Simulation summary

According to r²SCAN+rVV10, an O atom (in OH; bonded to H, and to In of the surface) of the adsorbed product of the step H2O → OH* + H* (H2O dissociates at a bond to H) on pristine InAs (110) facet (coverage 0.64 per nm²) (remark: the product may have lower forms) has a r(O-H) of 0.96 Å, a distance from adsorbate O to the bonded surface In atom of 2.01 Å and a height h above the top non-H atom of the adsorbate-free slab of 1.4 Å. According to RPBE on rescaled rev-vdW-DF2 geometries, the atomic O adsorbate on the RhAl (110) facet terminated by both Al and Rh (1.3 O atoms/nm², most stable site) (remark: the same calculation in rev-vdW-DF2 missed its lab check on pure metals) has a binding energy of O on the surface with respect to gaseous H2O − H2 (negative when exothermic) of -0.28 eV. At the r2SCAN level, P on N's site next to interstitial H in wurtzite GaN (P63mc) (net spin 1 μB at charge 0 and 0 μB at charge -1, in a metastable form at charge 0) (remark: one charge is never the lowest (negative U)) shows a configuration coordinate displacement ΔQ for the 0/-1 transition of 1.70 amu^½ Å and a largest shift in atomic position between the relaxed 0 and -1 charge states of 0.15 Å. According to DD-r²SCAN, the vacancy–Sr complex (V_O–Sr_Hf) in monoclinic HfO2 (on the O site with 3 Hf neighbours at a mean 2.08 Å, net spin 0 μB at charge +2 and 1 μB at charge +1, in a metastable form at charge +1) (remark: one charge is never the lowest (negative U)) has a (+/2+) CTL above the VBM of 4.26 eV and a (+/2+) CTL below the CBM of 2.32 eV. According to ωB97M-V/SMD//B3LYP-D4, the first transition state in the aqueous acid hydrolysis of the Si-Ge bond of SiH(OH)2-GeH3 (a cluster model of SiGe) with H3O⁺ (3 further explicit waters, etchant at 1 mol/L, direct path with no adduct; at this point: Si-O forms, Si-Ge breaks and H transfer) has a Wiberg bond index of the Si–Ge bond to the leaving group of 0.28, a partial charge on the central Si from IAO population analysis of 1.60 e, an IAO partial charge of the leaving germanium atom of -0.33 e and a Wiberg bond order (WBO) of the forming silicon–oxygen bond of 0.62. According to DD-r²SCAN, a B substitutional on C (B_C) in β-SiC (net spin 2 μB at charge +1 and 1 μB at charge 0) has a (0/+) CTL above the VBM of 0.30 eV and a (0/+) CTL below the CBM of 2.30 eV. According to PBEsol on HSE06 geometries, interstitial Mo in α-Al2O3 (R-3c) (charge +1, spin 1/2, about Ci symmetry, nucleus: O with 4 Al at 1.87 to 2.11 Å and 1 Mo at 2.14 Å, 2.14 Å from the atom with the most spin, mean of 2 alike) has a ¹⁷O Fermi contact term of 0.59 MHz, an anisotropic ¹⁷O hyperfine coupling constant b (A∥ = a + 2b) of -2.72 MHz, a ¹⁷O CQ of 1.71 MHz and a spin-up minus spin-down electron count in the atom's Voronoi cell of 0.021 electrons. According to HSE06, Y on Al's site next to a vacancy of Al in wurtzite AlN (P63mc) (charge -2, spin 1/2, about Cs symmetry, nucleus: Al with 4 N at 1.86 to 1.92 Å, 1.86 Å from the atom with the most spin, mean of 2 alike) (remark: the isotropic part lacks core polarization) has an isotropic component of the aluminum-27 hyperfine interaction of -28.3 MHz and a b(²⁷Al) = (A∥ − A_iso)/2 of 0.85 MHz. At the rev-vdW-DF2 level, the elementary step Al(CH3)3* → Al(CH3)2* + CH3* on Ru(10-15) in the presence of 7.4 preadsorbed CH3 per nm² (1.35 nm² cell) (remark: the layer rearranges into a higher form than its reference, and a lower one may exist) shows an aluminum-carbon distance in the activated complex (bond being broken) of 2.76 Å, a magnitude of the imaginary frequency at the transition state in the rigid-slab approximation of 42 cm-1, a Q_ads^TS (Bader, net) of 0.53 e and a zero-point energy contribution to the forward activation barrier of 0.00 eV. According to B3LYP-D4/C-PCM, the first transition state in the aqueous oxidation of the Si-Si bond of SiH(OSiH3)(SiH3)-SiH3 (a cluster model of silicon's native oxide) by H2O2 with F⁻ (3 further explicit waters, etchant at 1 mol/L, its parts already together, multistep oxidation; at this point: Si-O forms and H transfer) has an interatomic distance r(Si-Si) for the bond to the departing group of 2.353 Å, an imag. freq. (abs. value) of 85 cm-1, a d(Si–O) of the forming bond of 2.121 Å and an angle between the forming bond and the leaving-group bond of 85 degrees. At the DD-PBE0 on HSE06 geometries level, Be on Ga's site next to interstitial Li in β-Ga2O3 (C2/m) (charge +1, spin 1/2, on the Ga site with 4 O at a mean 1.84 Å, about Cs symmetry, nucleus: Ga with 5 O at 1.82 to 1.99 Å and 1 Li at 2.36 Å, 2.35 Å from the atom with the most spin) (remark: the isotropic part lacks core polarization) shows an A_iso(⁶⁹Ga) of -90.0 MHz and an axial hyperfine coupling constant b of ⁶⁹Ga (with A∥ = a + 2b) of 2.36 MHz. According to vdW-DF2, Si2Cl6 on unpassivated, bare Pd(111) (coverage 0.95 per nm², intact) (remark: the same calculation in r2SCAN+rVV10 missed its lab check; at best metastable, as a reacted form is lower in r2SCAN+rVV10) has an Ead (negative values indicate attraction to the surface) of -0.63 eV. At the r²SCAN+rVV10//rev-vdW-DF2 level, cleavage of hydrogen from surface-bound AlH(CH3), with Al(CH3) and H both staying adsorbed, on NiAl(100) terminated by aluminum (remark: this method puts whole depositions too far uphill) shows a reaction energy E_rxn, non-interacting separate adsorbates of -0.23 eV. According to r2SCAN, substitutional gallium (Ga_Hf) near the interface in an amorphous HfO2-on-In3GaZn2O8 stack, both layers amorphous (2.0 Å into the amorphous HfO2 from interface 2, at a site bonded to 7 O) (remark: one site in one model; involves a charge at which the stack's own anions bond to each other; the same calculation in HSE06 missed its lab check) has a +1/-1 trap level above the valence band edge of amorphous In3GaZn2O8 of 0.35 eV. According to optB86b-vdW on r²SCAN geometries, Ta on Ir's site in IrAl (Pm-3m) has a Ta magnetic moment of 0 μB. At the B3LYP-D4/C-PCM level, INT2 for Si–Ge bond cleavage in Si(OH)3-Ge(SiH3)3 (SiGe cluster model) by aqueous OH⁻ (3 further explicit waters, etchant at 1 mol/L, associative path; at this point: with the bond broken and a new group on the center) shows an internuclear distance of the scissile Si–Ge bond to the leaving group of 4.981 Å. At the r²SCAN+rVV10 level, a substrate-free HfO2 film 6 cation layers thick, cut parallel to the (001) plane of the monoclinic P21/c crystal (2×1 cell, bare, doped with 1 La for Hf and 1 F for O per 53 Å² cell, dopants in the outermost cation layer) (remark: not checked against measurements; the k-mesh can miss a band edge) shows an ionization potential (IP) at the face nearest the dopants of 6.36 eV, a VBM depth below the far-side vacuum level of 7.40 eV, an E_vac − E_CBM at the surface near the dopants of 2.18 eV, an EA (far face) of 3.21 eV and a calculated energy band gap (counting any surface states) of 4.2 eV. According to r²SCAN+rVV10, hydroxylated m-ZrO2(001) (7.5 bridging OH nm⁻²) after exchange of 0.9 OH nm⁻² for F (1.07 nm² cell) has a ΔV_vac relative to the unmodified surface, referenced to the bulk-like potential in the slab interior of 0.13 eV. According to rev-vdW-DF2, the band of the symmetric B-Cl stretch of Cl bonded to B (mixed with the motion of the slab's own bonds; Si-B stretch of B bonded to two Cl and Si; the lower in wavenumber of 2 such; one mode per cell) at the reacting site after the step BCl3(g) → BCl2* + Cl* (at two bonded surface atoms (bare Si and bare Si)) on otherwise H-covered Si(110) (1.3 nm² cell) (remark: not checked against measurements; the product may have lower forms; less sure, as it couples to atoms that were held) has an IR intensity per cell with the field normal to the surface of 1.1 km/mol. At the LAK on r²SCAN geometries level, an O atom (bonded to 2 In and 2 Zn; 2.84 Å from the defect) at interstitial H (charge -1; as H on metal; nearest metals Zn at 1.6 Å, Zn at 1.7 Å, Zn at 3.2 Å, Zn at 3.2 Å and Zn at 3.2 Å) in a-In-Zn-O (cation ratio In:Zn = 1:2) (remark: such values missed their lab check; a learned potential made the glass; usually not the lowest form at this charge) shows a nuclear quadrupole coupling constant C_Q of ¹⁷O of 0.50 MHz. According to optB86b-vdW on r²SCAN geometries, Cr migration by the vacancy mechanism in ScAl (Pm-3m) (on Sc's site, paired with a vacancy of Sc) (remark: not checked against measurements; the whole cell distorts, so it may depend on the cell's size; an upper bound; activation energies built on it missed their lab check) has a barrier to long-range 3D migration of 1.54 eV and an energy of the highest solute–vacancy exchange transition state above the lowest-energy solute–vacancy pair of 1.41 eV. According to r2SCAN, antisite P on the Ga sublattice (P_Ga) in GaP (net spin 0 μB at charge 0 and 1 μB at charge -1) (remark: such energies were too low in their lab check) has a vertical excitation energy from the defect level to the CBM, initial charge state -1 of 0.52 eV and a vertical PL energy, valence band hole captured by the defect at q = -1 of 1.32 eV. At the r2SCAN level, an O atom (bonded to 3 In; to 4 In without the defect; 3.63 Å from the defect) at interstitial H (charge -1; as a hydroxyl; nearest metals Ga at 2.6 Å, Ga at 2.7 Å, In at 2.7 Å, In at 2.8 Å and In at 3.2 Å) in a-In–Ga–Zn–O with cation ratio In:Ga:Zn = 3:1:1 (remark: such values missed their lab check; a learned potential made the glass; metals trap two of the electrons, and in HSE06 such forms are almost never as stable as charge +1) shows a nuclear quadrupole coupling constant C_Q of ¹⁷O of 3.54 MHz and an asymmetry parameter η of the electric field gradient tensor of 0.33. According to r2SCAN, InAlP2 in the P-4m2 structure with 12.5% Mg occupancy of the In sublattice (1.4×10²¹ cm⁻³) (ordered alloy, periodic array of neutral dopants, at the undoped r2SCAN lattice, site symmetry -42m) (remark: not checked against measurements) has an average Mg nearest-neighbor distance of 2.511 Å, a Mg off-center displacement of 0.00 Å and a mean undoped-host bond length at the substitution site of 2.538 Å.